We ran rev-vdW-DF2 on a MoSe$_{2}$ multilayer (N = 4) with the atomic-plane sequence AbA CaC AbA BcB (stacking listed bottom to top, anions in uppercase) (remark: not checked against measurements) and found that its atom-averaged electrostatic potential of layer 2 minus that of layer 1 (counting from the bottom) is 61.4 mV, its atom-averaged electrostatic potential of layer 3 minus that of layer 2 (counting from the bottom) is -52.7 mV and its atom-averaged electrostatic potential of layer 4 minus that of layer 3 (counting from the bottom) is -63.5 mV. When a vdW stack of 5 MoS$_{2}$ monolayers ordered AbA/BcB/AbA/BcB/AbA from the bottom up (stacking listed bottom to top, anions in uppercase) is calculated with optB86b-vdW (remark: not checked against measurements), the atom-averaged electrostatic potential of layer 2 minus that of layer 1 (counting from the bottom) is -48.9 mV, the atom-averaged electrostatic potential of layer 3 minus that of layer 2 (counting from the bottom) is 57.0 mV, the atom-averaged electrostatic potential of layer 4 minus that of layer 3 (counting from the bottom) is -57.0 mV and the atom-averaged electrostatic potential of layer 5 minus that of layer 4 (counting from the bottom) is 48.9 mV. We ran optB86b-vdW on a 5-layer stack of WSe2 in AbA BcB CaC BcB AbA stacking (stacking listed bottom to top, anions in uppercase) (remark: not checked against measurements) and found that its atom-averaged electrostatic potential of layer 2 minus that of layer 1 (counting from the bottom) is -41.1 mV, its atom-averaged electrostatic potential of layer 3 minus that of layer 2 (counting from the bottom) is -49.0 mV, its atom-averaged electrostatic potential of layer 4 minus that of layer 3 (counting from the bottom) is 49.0 mV and its atom-averaged electrostatic potential of layer 5 minus that of layer 4 (counting from the bottom) is 41.1 mV. When 8-layer 3R-WS$_{2}$ (AbA BcB CaC AbA BcB CaC AbA BcB) (stacking listed bottom to top, anions in uppercase) is calculated with optB86b-vdW (remark: not checked against measurements), the atom-averaged electrostatic potential of layer 2 minus that of layer 1 (counting from the bottom) is -49.5 mV, the atom-averaged electrostatic potential of layer 3 minus that of layer 2 (counting from the bottom) is -57.6 mV, the atom-averaged electrostatic potential of layer 4 minus that of layer 3 (counting from the bottom) is -57.8 mV, the atom-averaged electrostatic potential of layer 5 minus that of layer 4 (counting from the bottom) is -57.9 mV, the atom-averaged electrostatic potential of layer 6 minus that of layer 5 (counting from the bottom) is -57.8 mV and the atom-averaged electrostatic potential of layer 7 minus that of layer 6 (counting from the bottom) is -57.9 mV. When a 4-layer stack of InSe in AbbA BaaB AbbA BaaB stacking (stacking listed bottom to top, anions in uppercase) is calculated with DFT (LDA) (remark: not checked against measurements), the atom-averaged electrostatic potential of layer 2 minus that of layer 1 (counting from the bottom) is 17.7 mV, the atom-averaged electrostatic potential of layer 3 minus that of layer 2 (counting from the bottom) is 0.0 mV and the atom-averaged electrostatic potential of layer 4 minus that of layer 3 (counting from the bottom) is -17.7 mV. When a 5-layer stack of BN in Ab Bc Cb Ac Cb stacking (stacking listed bottom to top, anions in uppercase) is calculated with optB86b-vdW (remark: not checked against measurements), the atom-averaged electrostatic potential of layer 2 minus that of layer 1 (counting from the bottom) is 161.1 mV, the atom-averaged electrostatic potential of layer 3 minus that of layer 2 (counting from the bottom) is 1.1 mV, the atom-averaged electrostatic potential of layer 4 minus that of layer 3 (counting from the bottom) is -139.6 mV and the atom-averaged electrostatic potential of layer 5 minus that of layer 4 (counting from the bottom) is 112.5 mV. We ran rev-vdW-DF2 on a stack of α-In2Se3-type In2S3 (fourfold side down), α-In2Se3-type In2S3 (fourfold side up) and α-In2Se3-type In2S3 (fourfold side up) (bottom to top) in AbBcA BaCcB CbAaC stacking (sites lettered from the bottom, anions in capitals) (remark: not checked against measurements; rough, as the gap is nearly or fully closed) and found that its atom-averaged electrostatic potential of layer 2 minus that of layer 1 (counting from the bottom) is -77.0 mV and its atom-averaged electrostatic potential of layer 3 minus that of layer 2 (counting from the bottom) is 1123.5 mV. We ran r2SCAN+rVV10 on 3-layer H-phase MoTe$_{2}$ with the stacking sequence AbA-CaC-AbA (stacking listed bottom to top, anions in uppercase) (remark: not checked against measurements) and found that its atom-averaged electrostatic potential of layer 2 minus that of layer 1 (counting from the bottom) is 55.0 mV, its areal density of electrons transferred upward from layer 1 to layer 2 is -1.65 ×10¹² cm⁻², its atom-averaged electrostatic potential of layer 3 minus that of layer 2 (counting from the bottom) is -55.0 mV and its areal density of electrons transferred upward from layer 2 to layer 3 is 1.65 ×10¹² cm⁻². We ran rev-vdW-DF2 with spin-orbit coupling on a stack of α-In2Se3-type Ga2Se3 (fourfold side down), α-In2Se3-type Ga2Se3 (fourfold side up) and α-In2Se3-type Ga2Se3 (fourfold side down) (bottom to top) in AbBcA BcAaB AbBcA stacking (sites lettered from the bottom, anions in capitals) (remark: not checked against measurements) and found that its atom-averaged electrostatic potential of layer 2 minus that of layer 1 (counting from the bottom) is 3.0 mV and its atom-averaged electrostatic potential of layer 3 minus that of layer 2 (counting from the bottom) is -13.3 mV. We ran rev-vdW-DF2 with spin-orbit coupling on a stack of α-In2Se3 (fourfold side down), α-In2Se3 (fourfold side up) and α-In2Se3 (fourfold side down) (bottom to top) in AbBcA BaCcB CaAbC stacking (stacking listed bottom to top, anions in uppercase) (remark: not checked against measurements) and found that its atom-averaged electrostatic potential of layer 2 minus that of layer 1 (counting from the bottom) is 38.8 mV and its atom-averaged electrostatic potential of layer 3 minus that of layer 2 (counting from the bottom) is -29.9 mV. We ran r2SCAN+rVV10 on a 3-layer stack of MoSi2N4 in AbBcBbA BcCaCcB CbBaBbC stacking (stacking listed bottom to top, anions in uppercase) (remark: not checked against measurements) and found that its atom-averaged electrostatic potential of layer 2 minus that of layer 1 (counting from the bottom) is 133.3 mV, its areal density of electrons transferred upward from layer 1 to layer 2 is -2.63 ×10¹² cm⁻², its atom-averaged electrostatic potential of layer 3 minus that of layer 2 (counting from the bottom) is -2.1 mV and its areal density of electrons transferred upward from layer 2 to layer 3 is 0.00 ×10¹² cm⁻². We ran DFT (LDA) on a 4-layer stack of GaSe in AbbA BccB CaaC AbbA stacking (stacking listed bottom to top, anions in uppercase) (remark: not checked against measurements) and found that its atom-averaged electrostatic potential of layer 2 minus that of layer 1 (counting from the bottom) is -21.2 mV, its atom-averaged electrostatic potential of layer 3 minus that of layer 2 (counting from the bottom) is -30.2 mV and its atom-averaged electrostatic potential of layer 4 minus that of layer 3 (counting from the bottom) is -41.1 mV.